Simulation summary

DFT (r2SCAN) gives CIn5N4 (I4/m) (biaxial ε∥ = +0.75%, (110) plane) a lattice constant c of 4.721 Å, a ρ_calc of 8.188 g/cm3, a mean nearest-neighbor separation of 2.322 Å, a shortest C–neighbor distance in the first coordination shell of 2.343 Å, a distance from carbon to the furthest atom in its first coordination sphere of 2.364 Å and a lattice strain Δd/d0 of the (110) planes of -0.599 %. DFT (r2SCAN) predicts that CaGa3Li (I-4m2) (uniaxially strained by -1.5% along [100]) has a lattice constant c of 11.03 Å, a ρ_calc of 4.431 g/cm3, a mean nearest-neighbor separation of 2.662 Å, a shortest Ga–neighbor distance in the first coordination shell of 2.484 Å, a distance from gallium to the furthest atom in its first coordination sphere of 2.588 Å and an average lateral strain of 0.325 %.